DFT results

TiCoAl5 (space group P4/mmm) / DFT (r2SCAN) / volume: 15.0 Å³ per atom
Cd2MgSSe2 (space group Imm2), Bi on the Se site (Bi_Se), substitution level 1/10 / AM05 / calculated gap between filled and empty levels: 0.113 eV